formula; symmetry; system; functional; remark; result
ordered In0.875Ga0.125P0.125As0.875; No. 1; neutral In monovacancy (site 3 of 7), 32-atom host supercell, chemical potentials taken from the elemental phases; r2SCAN+rVV10; doubtful: it includes the strain energy of another functional's geometry; formation enthalpy 3.7 eV
AgBi3O4Br2; Amm2; neutral Br vacancy (20-fold site), 30-atom cell; r²SCAN; -; "average outward displacement of the defect's nearest neighbors 0.002 Å; greatest distance moved by any host atom 0.077 Å"